LAK on r2SCAN geometries run on amorphous InGaZnO4 (cooled at 270 K/ps), Zn atom (bonded to 4 O; 2.97 Å from the defect) at an O vacancy (charge +2; the missing O was bonded to 1 In and 2 Ga; nearest metals Ga at 2.1 Å, In at 2.2 Å, Ga at 2.4 Å, Zn at 3.0 Å and Ga at 3.0 Å) (remark: such values missed their lab check; a learned potential made the glass; includes a lasting rearrangement of the glass) finished: nuclear quadrupole coupling constant C_Q of ⁶⁷Zn = 10.0 MHz